DFT results

* (100)-oriented ordered Mg0.4Cd0.2Hg0.4S surface (I-4m2), 8.2 Å film: DFT (LDA) (remark: doubtful: the cells may differ in a second way, such as a distortion that only some of them made, so their differences needn't come from the stated change) specific surface energy 0.51 J m⁻²
* (110)-oriented PtAl surface (P4/mmm), 9.0 Å film: EAM (force field) specific surface energy 0.97 J m⁻²
* (0001)-oriented Au2Cu surface (P-3m1), 13.3 Å film: WC work function φ 4.98 eV
* AlB2N2P (Imm2), (100) surface, 5.1 Å film: DFT (r2SCAN) ionisation energy 5.39 eV
* Sr2ZnWO6 (strontium zinc tungstate) (Fm-3m): hybrid DFT (HSE06) calculated bandgap energy 3.95 eV
* ordered YOBr0.25Cl0.75 (I4mm): SevenNet-0 (machine-learned potential) GH 21.60 GPa, E_VRH 51.65 GPa, highest zone-center phonon frequency of the computed cell 596.5 cm-1, Poisson's ratio (Voigt–Reuss–Hill average) 0.195, polycrystalline P-wave velocity 3.717 km s⁻¹, polycrystalline transverse sound velocity 2.287 km s⁻¹
* ordered V3Ge0.5Si0.5 (Pm-3), neutral silicon monovacancy (v(Si)), 32-atom cell: PW91 density of states N(E) averaged over approximately EF ± 0.4 eV 1.262 states/eV per atom
* PtCoO2 delafossite, silver incorporated on the cobalt sublattice (AgCo), 1 in 7: WC density of states N(E) averaged over approximately EF ± 0.4 eV 0.441 states/eV per atom, spin polarization near the Fermi level -7.07 %, total spin magnetic moment of the cell 1.661 μ_B, largest single-site spin moment (m_max) 0.434 μ_B
* WGeSi (C2/m), (100) surface, 16.0 Å film: DFT (PBEsol) specific surface energy 2.26 J m⁻²
* Hf3NbC4 (R-3m), neutral hafnium monovacancy (VHf) (site 2 of 2), 32-atom cell: DFT (r2SCAN) average outward relaxation of the first-neighbor shell around the defect 0.094 Å, max. displacement of host atoms 0.097 Å
* ordered GaSe0.5S0.5, sheet: DFT (LDA) (remark: doubtful) electron affinity χ 4.41 eV
* (11-20)-oriented PbSiGe2 surface (R3m), 6.3 Å film: DFT (LDA) (remark: doubtful: it includes the strain energy of another functional's geometry) specific surface energy 0.86 J m⁻²
* (100)-oriented FeB-type hafnium monosilicide surface, 6.9 Å film: DFT (PBEsol) calculated bandgap energy 0.00 eV
* (110)-oriented Fe5Co2 surface (C2/m), 11.5 Å film: DFT (PBEsol) magnetic moment 2.36 μ_B/atom
* (100)-oriented Pd2Ni3 surface (C2/m), 7.4 Å film: DFT (PBE) density of states N(E) averaged over approximately EF ± 0.2 eV 1.694 states/eV per atom, spin polarization near the Fermi level -81.16 %, largest single-site spin moment (m_max) 0.892 μ_B
* YLuNi2Sb2 (P-4m2): hybrid DFT (HSE06) (remark: doubtful: it includes the strain energy of another functional's geometry) energy relative to the composition-weighted average of LuNiSb and YNiSb in their F-43m forms 1.79 meV per atom
* Cd3HgSTe2Se (Cm), neutral Hg vacancy, 32-atom cell: DFT (PBEsol) calculated maximum gap around the Fermi energy 0.310 eV, calculated E_gap (HOMO-LUMO) 0.000 eV
* VW (Cmmm): DFT (LDA) (remark: doubtful: it includes the strain energy of another functional's geometry) formation energy from the elements -0.07 eV per atom
* Y3TiO6 (R3): optB88-vdW (remark: doubtful: it includes the strain energy of another functional's geometry) formation energy from the elements -3.78 eV per atom
* VMo2GeSi5 (Cm): DFT (LDA) (remark: doubtful: it includes the strain energy of another functional's geometry) formation energy from the elements -0.49 eV per atom
* (10-11)-oriented corundum-type indium oxide surface, 9.2 Å film: SCAN (remark: doubtful: it includes the strain energy of another functional's geometry) specific surface energy 1.70 J m⁻²
* Na2O (sodium oxide) (Fm-3m), (111) slab, 12.8 Å film: HSE06@PBE electron affinity χ 1.32 eV
* rhombohedral chromium tribromide, sheet, 2 layers: DFT (PBE) electron affinity χ 4.68 eV
* IrPd3 (Pm-3m): DFT (PBEsol) mean atomic volume 14.3 Å³ per atom
* (100)-oriented IrCu2Al3 surface (Cmmm), 4.2 Å film: DFT (PBEsol) specific surface energy 1.47 J m⁻²
* ordered Sc0.25In0.5Al0.25N (P2/m): DFT (PBE) formation energy from the elements -0.48 eV per atom
* (10-10)-oriented NiPt surface (R-3m), 3.9 Å film: DFT (PBE) work function φ 5.22 eV
* ordered ZnSe0.4Te0.6 (R3m): DFT (PBE) elastic stiffness constant C13 27.22 GPa, elastic stiffness constant C33 91.28 GPa, elastic stiffness constant C44 20.75 GPa
* WSSe (Imm2), sheet, 1 layer: PBE+D3(BJ) electron affinity χ 3.62 eV
* Si3As4 (P-43m), neutral arsenic-on-silicon antisite (AsSi), 28-atom cell, Si-rich: PET-OMAD-S (machine-learned potential) formation enthalpy 0.72 eV
* TaW3Ge4Si4 (Cm): DFT (LDA) (remark: doubtful: it includes the strain energy of another functional's geometry) energy relative to the composition-weighted average of WGeSi and TaGeSi in their Cm forms -8.587 meV per atom
* (11-20)-oriented ordered Hg0.5Zn0.5Se surface (R3m), 8.3 Å film: DFT (PBEsol) ionisation energy 5.55 eV